{"compound": "cubic In₂MgSr", "space_group": "Fm3̄m, cubic", "method": "PBEsol", "formation energy per atom [eV per atom]": -0.32}